First-principles data

Task: estimate the r²SCAN-L result for orthorhombic Cs2Tl2NiPdSe4 in Pmn21, #31 (SL with (m, n) = (2, 2)) (remark: doubtful: it includes the strain energy of another functional's geometry).
Answer: E_form -0.67 eV/atom